DFT results

With r2SCAN, we obtain for nitrogen at the Σ5 [001](210) symmetrical tilt grain boundary in fcc iridium (interstitial, 6.05 solute atoms per nm²) a minimum N-Ir distance of 1.94 Å, a Bader charge of the N solute of -0.87 e and an expansion normal to the boundary relative to the clean boundary of 0.16 Å.